formula & symmetry & case & method & result \\
\hline
Cs2ZnCdAs2 & P-4m2, #115 & - & PBEsol & bulk modulus B0 20 GPa \\
La5As4S & I4/mmm, #139 & (110) surface plane, 12.1 Å film & PBEsol & WF 3.3 eV \\
ordered ScTe0.5Se0.5 & P63/mmc, #194 & (11-20) surface plane, 5.8 Å film & PBEsol & WF 3.3 eV \\
FeCo4Ni8 & C2/m, #12 & (100) surface plane, 3.9 Å film & AM05 & WF 3.9 eV \\
TaVMo & - & (100) slab, about 8 Å thick (on the ordered crystal's own axes), with Ti for the outermost V & rMS-RPBEl & WF 3.6 eV \\
TaW2SnS8 & Cm, #8 & nanosheet, 2 layers & rVV10 & mean density of states in a window of roughly ±0.2 eV centred on EF 0.366 states/eV per atom \\
Mg2CdZn2O5 & Imm2, #44 & Mn_Zn center (site 1 of 2), 1 in 10 & r²SCAN+rVV10 & computed energy separation between the highest filled and lowest empty states 0.405 eV \\
Sc4SbTe3 & Pmm2, #25 & - & PBEsol & mean density of states in a window of roughly ±0.4 eV centred on EF 0.653 states/eV per atom \\